When the (001) face of NiCoFe (P2/m, no. 10) (6.1 Å slab) is calculated with DFT (PBE), the density of states within about 0.2 eV of the Fermi energy is 0.968 states/eV per atom, the degree of spin polarisation around E_F is -69.17 % and the highest spin magnetic moment among all atomic sites is 2.788 Bohr magnetons.
When a sheet of NbSSe (P3m1) (3 layers) is calculated with DFT (PBE), the density of states within about 0.2 eV of the Fermi energy is 0.595 states/eV per atom.
We ran DFT (PBEsol) on the (100) face of TiZrN (Cmmm, no. 65) (13.9 Å slab) and found that its density of states within about 0.2 eV of the Fermi energy is 0.642 states/eV per atom.
We ran r²SCAN+rVV10 on the (0001) face of hcp ruthenium metal (P6_3/mmc, no. 194) (17.2 Å slab) and found that its density of states within about 0.2 eV of the Fermi energy is 0.926 states/eV per atom.